Simulation summary

Hf2Ni2AlBi in I-42d by r2SCAN meta-GGA → mean Bader charge (Hf) 1.54 e, mean Bader charge (Ni) -1.88 e, mean Bader charge (Al) 1.27 e, mean Bader charge (Bi) -0.59 e
LiBNH5 (lithium amidoborane) in No. 61 by r²SCAN+rVV10 → mean Bader charge (Li) 0.90 e, mean Bader charge (B) 1.94 e, mean Bader charge (N) -1.51 e, mean Bader charge (H) -0.27 e